Calculations on Ag5Au7 (No. 12) with r2SCAN yield a nearest-neighbour Au–Au distance of 2.88 Å and a NN Ag–Au separation of 2.89 Å.

With r2SCAN+rVV10, we obtain for Y2GeCl2 (No. 166) a NN Y–Cl separation of 2.81 Å and a NN Y–Ge separation of 2.85 Å.